Al2B5N7 [Cm], neutral B vacancy (site 2 of 3), 42-atom cell by r2SCAN+rVV10 → total magnetization of the cell 1 Bohr magnetons, highest spin moment of any atom 0.562 Bohr magnetons
MnSeF [P3m1] by rev-vdW-DF2 → unit-cell parameter a 3.358 Å, length of lattice vector c 5.376 Å, D_calc 4.835 g/cc, avg. NN distance r_NN 2.276 Å, mean bond length at the Mn site for 3-fold coordination 2.169 Å
WAl4 [Cm], Mo substituting for W (10-fold site), 1 in 6 by r²SCAN → ΔE_sub -0.5 eV
Pd7 V5 [C2/m, monoclinic], (100) face, 12.2 Å film by PET-MAD-S 1.6 (machine-learned potential) → surface energy 2.2 J m⁻²
Pd5 Se4 [P2_1/c, monoclinic], (001) face, 10.8 Å film by r²SCAN → workfunction 5.3 eV
GeC [P-6m2], (11-20) surface, 6.4 Å film by r2SCAN+D3(BJ) → surface energy 2.2 J m⁻²
Ta4CN [C2/m], neutral H interstitial, 36-atom cell, from the pure elements by r²SCAN → defect formation enthalpy ΔH_f 0.1 eV
Ga2 La5 Sn1 [I4/mcm, tetragonal], neutral antisite lanthanum on the gallium sublattice, 32-atom cell, from the pure elements by r²SCAN → defect formation enthalpy ΔH_f 1.6 eV
Ru2 Y3 Zn1 [P4/mmm, tetragonal], (110) face, 9.6 Å film by r²SCAN → surface energy 1.5 J m⁻²
Ge3 Ru1 Sr1 [I4mm, tetragonal] by r2SCAN+SOC → density of states within about 0.4 eV of the Fermi energy 0.520 states/eV per atom
GaAlAsSb [P-4m2] by revTPSS → calculated max. energy gap near E_F 0.598 eV, calculated HOMO-LUMO energy gap ΔE_HL 0.598 eV
Ge1 In2 La3 [P-3m1, trigonal], (10-10) face, 14.0 Å film by AM05 → workfunction 2.6 eV
Cd4 Hg1 Se1 Te4 [Imm2, orthorhombic] by HSE → unit-cell parameter a 4.593 Å, unit-cell parameter b 22.95 Å, length of lattice vector c 6.461 Å, D_calc 6.044 g/cc, avg. NN distance r_NN 2.770 Å, minimum distance between any two atoms 2.665 Å
PbVO3Cl [Pnma], neutral O vacancy (2-fold site), 48-atom cell, from the pure elements by GGA-PBEsol → defect formation enthalpy ΔH_f 2.9 eV
Ge1 Si2 Sn1 [I2_12_12_1, orthorhombic], neutral antisite germanium on the silicon sublattice (next to 2 Ge and 2 Si), 32-atom cell by MS2 → calculated max. energy gap near E_F 0.582 eV, calculated HOMO-LUMO energy gap ΔE_HL 0.582 eV
In1 La1 O1 [P4/nmm, tetragonal], (100) face, 4.0 Å film by r2SCAN+D4 → surface energy 0.8 J m⁻²